| Compound | Symmetry | Case | Functional | Remark | Mean electron mass [m_e] |
|---|---|---|---|---|---|
| Ga₄Se₄TeS | #44 | 1/1 SL | DFT (r2SCAN) | - | 0.44 |
| Rb2Pb2AsBi | P3m1 | - | DFT (r2SCAN) | - | 0.29 |
| GaAlAgS₃Br | #6 | 2/2 SL | DFT (r2SCAN) | - | 0.30 |
| ordered ZnSe₀.₂₅Te₀.₇₅ | #160 | - | DFT (r2SCAN) | - | 0.14 |
| Li₂RbTlTeSe | #25 | 3/3 SL | r²SCAN-L | - | 0.49 |
| Ba₂CPNIBr | #8 | 1/1 SL | TASK | - | 1.81 |
| RuPS | P21/c | - | mBJ | - | 1.15 |
| AlRbAsH | #160 | - | DFT (r2SCAN) | - | 0.47 |
| ordered Si₀.₅Ge₀.₅O₂ | #82 | 1/1 SL | hybrid DFT (HSE06) | - | 0.53 |
| ZnMg₃S₂Te₂ | #25 | - | DFT (LDA) | - | 0.19 |
| CsRbBr2Cl4 | R-3m | 1 + 1 superlattice | DFT (PBEsol) | - | 0.95 |
| NaSrSb | F-43m | - | r²SCAN+D3(BJ) | - | 0.66 |
| magnesium zirconate (MgZrO₃) | #161 | - | MS-B86bl | doubtful | 1.70 |
| GeSeS | #14 | 2/2 SL | DFT (LDA) | - | 0.71 |
| Mg₂PbSnSe₂Te₂ | #156 | 2/2 SL | GLLB-SC | doubtful | 0.43 |
| SnAu₂Ag₂GeO₄ | #2 | 2/2 SL | DFT (PBEsol) | - | 0.52 |
| In2H2SeS | P-1 | 2 + 2 superlattice | r²SCAN+D3(BJ) | - | 0.29 |
| Sr2La2LiCuS2Te4 | C2/m | 2 + 2 superlattice | DFT (r2SCAN) | - | 0.51 |
| tetragonal LaVO4 | I41/amd | - | DFT (r2SCAN) | - | 1.24 |
| ScSeF | P4/nmm | - | hybrid DFT (HSE06) | - | 0.44 |
| Li₂SrO₂ | #141 | - | optB88-vdW | - | 0.45 |
| Sc2InAlN4 | Pm | - | DFT (LDA) | - | 0.26 |
| chalcopyrite magnesium silicon phosphide | - | - | hybrid DFT (HSE06) | - | 0.34 |
| SrNa₂SeS | #164 | 2/2 SL | SOGGA | - | 0.24 |
| Ga₂TeSSe | #9 | - | DFT (PBEsol) | - | 0.55 |
| BiRh₂SbS₂ | #4 | 4/4 SL | DFT (r2SCAN) | - | 1.62 |
| AuLiSe | #63 | - | TM | - | 0.39 |
| 3C-germanium carbide | - | - | WC+SOC | - | 0.32 |
| ordered ZnSe₀.₅S₀.₅ | #115 | 1/1 SL | TM | - | 0.15 |
| Ta₂LiNaO₆ | #146 | 1/1 SL | vdW-DF3-opt2 | - | 0.90 |
| ScLuH₂Br₄ | #164 | 2/2 SL | TASK | doubtful | 3.74 |
| Ga₂Al₂Se₃STe₂ | #8 | 1/1 SL | DFT (PBEsol) | - | 0.30 |